Simulation summary

- Ga<sub>6</sub>Y (P4/nbm), (101) slab: r2SCAN meta-GGA work function Φ 3.97 eV